First-principles data

Formula	Symmetry	System	Functional	Result
trigonal B4 H1 Os4	P-3m1	-	DFT (r2SCAN)	net spin moment 0.00 μB/atom
orthorhombic O3 Sn2	Cmcm	temperature: 300	Boltzmann equation in PET-MAD, on a structure that the potential relaxed and DFT didn't	directionally averaged lattice contribution to the thermal conductivity at 300 K (MLFF + BTE) 8.61 W m⁻¹ K⁻¹; largest eigenvalue of the κ$_l$ tensor at 300 K (MLIP + BTE) 15.36 W m⁻¹ K⁻¹; smallest principal value of the MLIP-based BTE lattice thermal conductivity tensor at 300 K 2.10 W m⁻¹ K⁻¹; ratio of largest to smallest principal lattice thermal conductivity at 300 K from the phonon Boltzmann equation with a machine-learnt potential 7.32; Tr(κ$_L$)/3 of the isotope-pure crystal at 300 K from the phonon Boltzmann equation with an ML interatomic potential 8.73 W m⁻¹ K⁻¹; average phonon broadening relative to mode frequency at 300 K from the BTE with a machine-learning force field 3.1 %
PrInO$_3$ perovskite	-	-	DFT (r2SCAN)	formation energy from the elements -2.73 eV atom⁻¹
trigonal Hf1 S4 Ti1	P-3m1	-	r2SCAN+D4 with independent particles and HSE06's gap	difference in optical absorption threshold between polarizations 0.26 eV
hexagonal Cl13 Li4 Na3 Zn3	P6$_3$	-	PBEsol, of the electrons alone, at long wavelengths	real part of the refractive index 1.638; birefringence 0.016
Ta2CAs	P63/mmc	-	DFT (r2SCAN)	ω$_p$,min over all directions 5.23 eV; intraband plasma frequency maximised over crystal directions 6.07 eV; root-mean-square Fermi speed ⟨v_F²⟩^(1/2) 7.73 10⁵ m/s; ρ$_{0λ}$ 12.8 10⁻¹⁶ Ω m²; ρλ figure of merit along the optimum axis 11.2 10⁻¹⁶ Ω m²; product of bulk resistivity and mean free path along the least favourable axis 13.7 10⁻¹⁶ Ω m²
tetragonal Ca1 Li2 O4 Si1	I-42m	-	G0W0 from r2SCAN	lowest direct r2SCAN+G0W0 bandgap 9.09 eV; minimum direct gap minus fundamental gap from G0W0 on top of r2SCAN 0.48 eV
Ni2ZrTe2	P-3m1	-	DFT (PBE)	formation energy from the elements -0.50 eV atom⁻¹